Calculated properties

Formula  Space group  Method  E_above_hull [meV atom⁻¹]  Volumetric mass density [g/cm³]
Ga$_{2}$VBr$_{8}$  C2/m, #12  r2SCAN+U+rVV10  0.0  4.15